Calculations on a neutral Sn-on-Pd antisite in cubic PdSn2 (Fm-3m, #225) (24-site supercell) with r2SCAN (remark: doubtful) yield an average DOS within approximately ±0.4 eV of the Fermi level of 0.454 states/eV per atom.
Calculations on a neutral missing Zn atom in tetragonal MoPd6Zn (P4/mmm, #123) (32-site supercell) with PBEsol yield an average DOS within approximately ±0.4 eV of the Fermi level of 0.716 states/eV per atom.
With r2SCAN, we obtain for Si incorporated on the C sublattice (site 1 of 2) in rhombohedral Ti8C4NO3 (R-3m, #166) (6.25% Si doping) an average DOS within approximately ±0.4 eV of the Fermi level of 0.381 states/eV per atom.
With PBEsol, we obtain for Mn substituting for Cu in Pd5Cu2Sb (Fmmm) (1 in 8) an average DOS within approximately ±0.4 eV of the Fermi level of 0.517 states/eV per atom, a near-E_F spin polarization of 4.29 %, a total spin magnetic moment of the cell of 4.673 μ_B and a maximum atom-resolved spin moment of 3.900 μ_B.
Calculations on Cd incorporated on the In sublattice (site 2 of 3) in orthorhombic In5Ga2Sb7 (F222, #22) (10% Cd doping) with r2SCAN (remark: doubtful: the cells may differ in a second way, such as a distortion that only some of them made, so their differences needn't come from the stated change) yield an average DOS within approximately ±0.4 eV of the Fermi level of 0.393 states/eV per atom.
With HSE12, we obtain for CaMo2O4 (Cmcm) an average DOS within approximately ±0.4 eV of the Fermi level of 0.146 states/eV per atom.
Calculations on a neutral missing Rh atom (site 3 of 3) in orthorhombic Rh5PtAl6 (Cmmm, #65) (36-site supercell) with SG4 yield an average DOS within approximately ±0.4 eV of the Fermi level of 0.320 states/eV per atom.
With HISS, we obtain for Mg incorporated on the Nb sublattice in hexagonal Nb3Te4 (P63/m, #176) (1 in every 18 substituted) an average DOS within approximately ±0.4 eV of the Fermi level of 0.175 states/eV per atom.
With HSE06, we obtain for a neutral Pt-on-Zn antisite in hexagonal PtZn2Al (P63/mmc, #194) (32-site supercell) an average DOS within approximately ±0.4 eV of the Fermi level of 0.215 states/eV per atom.
Calculations on Sc3P2Bi (P63/mmc) with r2SCAN yield an average DOS within approximately ±0.4 eV of the Fermi level of 0.359 states/eV per atom.
With HSE12s, we obtain for Zr substituting for Ti (site 2 of 3) in Ti7VC4 (R3m) (14.3% Zr) an average DOS within approximately ±0.4 eV of the Fermi level of 0.425 states/eV per atom.
Calculations on rhombohedral TiNb2Ru4Al (R-3m, #166) with N12 yield an average DOS within approximately ±0.4 eV of the Fermi level of 0.667 states/eV per atom.
Calculations on Ta incorporated on the Ge sublattice in β-molybdenum digermanide (I4/mmm, #139) (1 in every 18 substituted) with PBEsol yield an average DOS within approximately ±0.4 eV of the Fermi level of 0.287 states/eV per atom.
With HSE06, we obtain for B incorporated on the C sublattice (next to 3 Mo and 3 Zr) in triclinic Zr2Mo2C3 (P-1, #2) (1 in every 15 substituted) an average DOS within approximately ±0.4 eV of the Fermi level of 0.365 states/eV per atom.
With LDA (VWN), we obtain for orthorhombic NbV2Ru6Zn3 (Immm, #71) an average DOS within approximately ±0.4 eV of the Fermi level of 0.831 states/eV per atom.
With optB88-vdW, we obtain for neutral B at an interstitial site in tetragonal RuRh2Al3 (P4/mmm, #123) (24-site supercell) an average DOS within approximately ±0.4 eV of the Fermi level of 0.259 states/eV per atom.
Calculations on orthorhombic RuSnPb (Ima2, #46) with LDA yield an average DOS within approximately ±0.4 eV of the Fermi level of 0.782 states/eV per atom.
With r2SCAN, we obtain for trigonal LaPt4Ni (P-31m, #162) an average DOS within approximately ±0.4 eV of the Fermi level of 0.703 states/eV per atom.
With HSE06, we obtain for Pt incorporated on the Ir sublattice (next to 6 Ir, 2 Ru and 5 Si) in orthorhombic RuIr3Si2 (Pmc21, #26) (1 in every 12 substituted) an average DOS within approximately ±0.4 eV of the Fermi level of 0.272 states/eV per atom.
Calculations on orthorhombic GeSi6C (Amm2, #38) with r²SCAN+SOC yield an average DOS within approximately ±0.4 eV of the Fermi level of 0.090 states/eV per atom.
With r2SCAN, we obtain for Li incorporated on the Zn sublattice (next to 2 Ag, 2 Ti and 8 Zn) in tetragonal TiAgZn6 (P4/mmm, #123) (1 in every 24 substituted) an average DOS within approximately ±0.4 eV of the Fermi level of 0.346 states/eV per atom.
Calculations on In incorporated on the Au sublattice in tetragonal Au4Cu4Ge (I4/mmm, #139) (1 in every 12 substituted) with HISS yield an average DOS within approximately ±0.4 eV of the Fermi level of 0.223 states/eV per atom.
With PBEsol, we obtain for Co incorporated on the Pt sublattice (next to 3 Pt and 3 Te) in mitrofanovite Pt3Te4 (R-3m, #166) (1 in every 12 substituted) an average DOS within approximately ±0.4 eV of the Fermi level of 0.392 states/eV per atom.
With r²SCAN-L, we obtain for monoclinic MgAg5Ga6 (C2/m, #12) an average DOS within approximately ±0.4 eV of the Fermi level of 0.334 states/eV per atom.
With SOGGA, we obtain for rhombohedral Hf3Zr3NbN8 (R-3m, #166) an average DOS within approximately ±0.4 eV of the Fermi level of 0.309 states/eV per atom.
With LDA, we obtain for HfNbZn2 (P4/mmm) an average DOS within approximately ±0.4 eV of the Fermi level of 0.667 states/eV per atom.
With HSE06, we obtain for In incorporated on the Si sublattice (site 3 of 4) in monoclinic Ir3RhSi4 (Pm, #6) (1 in every 16 substituted) an average DOS within approximately ±0.4 eV of the Fermi level of 0.204 states/eV per atom.
With HSE06, we obtain for cubic Hf2CuGa (Fm-3m, #225) an average DOS within approximately ±0.4 eV of the Fermi level of 0.318 states/eV per atom, a VRH shear modulus G of 48.42 GPa, a Young's modulus E in the Hill approximation of 129.3 GPa, an elastic modulus C11 of 161.4 GPa, an elastic modulus C12 of 115.6 GPa and an elastic modulus C44 of 79.48 GPa.
Calculations on Fe incorporated on the Ru sublattice in tetragonal YRuGa5 (P4/mmm, #123) (1 in every 4 substituted) with PBEsol yield an average DOS within approximately ±0.4 eV of the Fermi level of 0.364 states/eV per atom.
Calculations on RuH (Fm-3m) with HSE12 yield an average DOS within approximately ±0.4 eV of the Fermi level of 0.380 states/eV per atom.
With r2SCAN, we obtain for Cd incorporated on the Mn sublattice (site 1 of 2) in orthorhombic MnNi5 (Fmmm, #69) (1 in every 8 substituted) (remark: doubtful) an average DOS within approximately ±0.4 eV of the Fermi level of 1.036 states/eV per atom, a near-E_F spin polarization of -64.60 %, a total spin magnetic moment of the cell of 17.07 μ_B and a maximum atom-resolved spin moment of 3.704 μ_B.
Calculations on W incorporated on the Cd sublattice in rock-salt cadmium(II) selenide (1 in every 16 substituted) with PBEsol yield an average DOS within approximately ±0.4 eV of the Fermi level of 0.291 states/eV per atom.